First-principles data

Compound & Symmetry & System & Functional & Remark & Result \\
\hline
BiPTe & C2/m & at 1 GPa & HSE06+D3(BJ) & doubtful & atomic volume 24.6 Å³ per atom \\
Al3PAsSb & C222 & - & HLE17 & - & calculated bandgap 1.85 eV \\
Ru$_{2}$YGeSi & I4mm & +1% biaxial strain in the (001) plane & HSE06 hybrid DFT & doubtful: the average over energy may be far from the value at the Fermi level itself, and can even change the other way & density of states N(E) averaged over approximately E$_{F}$ ± 0.2 eV 0.353 states/eV per atom \\
MgCd3S3Se & P3m1 & +1.2% biaxial strain in the (0001) plane & DFT (PBEsol) & without LO-TO splitting & top zone-centre optical mode 308 cm-1 \\
HfZr2Se3Te3 & P3m1 & at 1.5 GPa & r²SCAN+D3(BJ) & - & lowest ω$_{opt}$(Γ) (< 0 if imaginary) 23.36 cm-1 \\
Pb$_{2}$Cl$_{5}$F & I4mm & - & HSE06 hybrid DFT & doubtful: the cell and its end members may not have kept one structure & mixing energy relative to PbF$_{3}$ and PbCl$_{3}$ in the Fm$\bar{3}$m structure -8.551 meV atom⁻¹ \\
Au$_{7}$V & Fm$\bar{3}$m & - & HISS & - & lowest ω$_{opt}$(Γ) (< 0 if imaginary) 53.19 cm-1 \\
Ru$_{2}$TbB$_{2}$ & I4/mmm & -1.5% uniaxial strain along [110] & PBEsol+SOC & - & density of states N(E) averaged over approximately E$_{F}$ ± 0.2 eV 1.697 states/eV per atom; maximum atom-resolved spin moment 5.761 Bohr magnetons; highest atom-resolved orbital moment m$_{L}$ in absolute value 1.479 Bohr magnetons \\